First-principles data

Crystal	System	Method	Remark	Result
bare GaSb(110)	etch step (*Sb)2(*SbF)GaF → the surface without it + GaF(g) (GaF leaving; once the site has reacted with 1 F2), 1.58 nm² cell	RPBE//r²SCAN+rVV10	not checked against measurements; it's only for a move to another site; the saddle may be that of another motion	activation barrier 1.36 eV; reverse barrier (from the adsorbed products) 0.87 eV; overall barrier (largest rise from any state to a later one, desorption included) 1.36 eV
monoclinic HfO₂	Ba_Hf-Cuᵢ pair, charge -3, atom: O with 1 Cu at 1.98 Å, 2 Hf at 2.03 to 2.11 Å, 1 O at 2.55 Å and 1 Ba at 2.59 Å, 2.0 Å from the defect	HSE06 ΔSCF on r²SCAN geometries	such values missed their lab check	core-level O 1s binding-energy shift (relative to the same site in the perfect crystal) -1.33 eV; core-level O 1s binding-energy shift (relative to the mean over O's sites in the perfect crystal) -1.59 eV